DFT results

Crystal; Space group; Case; Method; Remark; Result
Cd2HgS2Se(11-20) slab; P3m1, no. 156; 8.6 Å film; WC; -; EA 4.6 eV
Si4TiV(0 1 0) slab; P21/m, no. 11; 7.1 Å film; GGA-PBEsol; -; calculated electronic band gap 0.0 eV
scandium orthoaluminate; R3c, no. 161; Mg_Al, 1 in 8; GGA-PBE; doubtful: it includes the strain energy of another functional's geometry; substitution energy 3.2 eV
Mg6S2Se3Te; P3m1, no. 156; Br_Se (site 1 of 3), 1 in 12; MACE-MPA-0 (machine-learned potential); -; substitution energy 0.3 eV
ordered InOCl0.5Br0.5; Pmm2, no. 25; two-dimensional structure, 2 layers; PBE+D3(BJ); doubtful; EA 5.4 eV
Ge2P4Si; P21/m, no. 11; -; optB86b-vdW; doubtful: it includes the strain energy of another functional's geometry; heat of formation 0.2 eV atom⁻¹
Al5GaN6; Cm, no. 8; V_N^{×} (site 6 of 6), 36-atom cell; GGA-PBE; -; "mean outward relaxation of the nearest neighbours around the defect -0.021 Å; largest displacement magnitude among host-lattice atoms 0.103 Å"
orthorhombic palladium monosilicide(1 0 0) slab; -; 13.9 Å film; SevenNet-0 (machine-learned potential); -; specific surface energy 1.1 J m-2